DFT results

When MnO₂ in I4/m, no. 87 (absolute temperature 600 K) is calculated with r2SCAN+U, the v_median of heat carriers along the axis of smallest κ is 3.1 km/s and the median relaxation time of heat-carrying phonons along the lowest-κ direction is 17 ps.